DFT results

## wurtzite AlN [P63mc], N on Al's site, charge -2, spin 1, about Cs symmetry, nucleus: Al with 4 N at 1.86 to 1.93 Å, 2.41 Å from the atom with the most spin, mean of 2 alike
PBEsol on HSE06 geometries results
remark: the isotropic part lacks core polarization
²⁷Al isotropic hyperfine coupling constant: 30.0 MHz
b(²⁷Al) = (A_∥ − A_iso)/2: 2.29 MHz

## theta-alumina, vacancy on the O sublattice, charge +1, spin 1/2, on the O site with 3 Al at a mean 1.83 Å, about Cs symmetry, nucleus: Al with 3 O at 1.74 to 1.77 Å, with the most spin
DD-PBE0 on HSE06 geometries results
remark: this charge is never the stable one; the isotropic part lacks core polarization
²⁷Al isotropic hyperfine coupling constant: 448 MHz
b(²⁷Al) = (A_∥ − A_iso)/2: 28.2 MHz